Simulation summary

formula & space group & system & method & remark & result \\
\hline
Ga$_{5}$N$_{2}$PAs$_{2}$ & R3m, No. 160 & -2.4% (0001) biaxial strain & DFT-r2SCAN & - & (0001) out-of-plane strain 1.193 % \\
Tl$_{4}$MnSnF$_{12}$ (thallium manganese tin fluoride) & R$\bar{3}$m, No. 166 & - & optB88-vdW & doubtful: it includes the strain energy of another functional's geometry & ΔH$_{f}$ -2.49 eV per atom \\
Ti$_{2}$ZrMoSe$_{8}$ (titanium zirconium molybdenum selenide) & C2/m, No. 12 & +3% biaxial strain in (100), no Poisson relaxation & DFT-HSE06 & - & DOS within ~0.4 eV of E$_{F}$ 0.190 states/eV per atom; spin polarisation of the electronic states near the Fermi level 65.69 %; maximum site-projected spin moment 1.826 μB \\
Cd$_{3}$Hg$_{3}$SSe$_{5}$ & P3m1, No. 156 & - & PET-MAD-S 1.6 (machine-learned potential) & - & Hill-averaged shear modulus G$_{H}$ 15.43 GPa; VRH-averaged elastic modulus E 41.85 GPa; elastic modulus C$_{11}$ 70.47 GPa; elastic modulus C$_{12}$ 39.43 GPa; elastic modulus C$_{13}$ 34.61 GPa; elastic modulus C$_{33}$ 78.83 GPa \\
ordered ZnS$_{0.5}$Te$_{0.5}$ & R3m, No. 160 & - & PET-OMAD-S (machine-learned potential) & without LO-TO splitting & highest-frequency Γ mode without LO–TO splitting 296 cm^-1 \\
Fe-Cu compound Fe$_{3}$Cu & P6$_{3}$/mmc, No. 194 & - & DFT-PBEsol & - & DOS within ~0.4 eV of E$_{F}$ 1.126 states/eV per atom; spin polarisation of the electronic states near the Fermi level 10.11 %; maximum site-projected spin moment 1.680 μB; magnetocrystalline anisotropy energy (positive for an easy axis) -0.046 meV/atom; K$_{u}$ -0.693 MJ/m³; element-resolved orbital moment for the most magnetic element 0.037 μB \\
Ni2Cu3Pt3Al2 & Pm & - & EAM (force field) & doubtful: it relaxed to a cell whose proportions differ from the given one's by over 8% & Hill-averaged shear modulus G$_{H}$ 43.79 GPa; VRH-averaged elastic modulus E 119.7 GPa; ν$_{H}$ 0.366; polycrystalline P-wave velocity 4.133 km s⁻¹; transverse sound velocity v$_{t}$ of the polycrystalline aggregate 1.897 km s⁻¹; Debye temperature Θ$_{D}$ from the average sound velocity 271.2 K \\
CrAs3Se6S2 & C2/m & - & mBEEF & - & magnetic moment per atom 0.16 μ_B/atom \\